First-principles data

| Formula | Space group | System | Method | Result |
|---|---|---|---|---|
| Ca₂AuB | No. 160 | keeping the Ca₂IrB lattice | rev-vdW-DF2 | density of states within about 0.2 eV of the Fermi level 0.756 states/eV per atom |
| WV₂C₂Si | No. 194 | - | HSE06 | lowest optical phonon at the zone centre (negative if imaginary) 63.08 cm⁻¹ |